Within a mean-field microkinetic model on optB88-vdW//rev-vdW-DF2 (worse than guessing on published processes), Ir deposition on Ir(111) by thermal ALD with sequential exposures to the amidinate Ir(Me-amd)(CO)₂ and to (CH₃)₂NNH₂ (doses: 10 Pa for 2 s then 100 Pa for 10 s, with 5 s purges, Me-amd: N,N'-dimethylacetamidinate) (remark: this model missed its lab check; the model has no sink for the precursor's carbon, so any that stays limits growth; unlimited, CVD-like growth from an endless supply of gas, with solid C favoured) is found to have a net Ir growth per cycle (200 °C) of 1.0 atoms/nm², a net Ir growth per cycle (300 °C) of 62 atoms/nm² and a net Ir growth per cycle (400 °C) of 410 atoms/nm².